Formula, System, Functional, Remark, "d_TS(Ru-O), breaking bond [angstrom]", "Absolute value of the transition-state imaginary frequency, frozen slab [cm-1]", "q_ads(TS), net Bader charge [e]", Zero-point energy correction to the forward activation energy [eV]
reaction Ru(Me-amd)2(CO)* → Ru(Me-amd)2* + CO* on Ru(10-15), "Me-amd: N,N'-dimethylacetamidinate", rev-vdW-DF2, an earlier saddle may be higher, 3.29, 57, -0.90, -0.03
reaction Ru(acac)(CO)* → Ru(CO)* + acac* on Ru/Si-terminated CsCl-type RuSi(110), acac: acetylacetonate, rev-vdW-DF2, -, 2.69, 16, -1.41, -0.03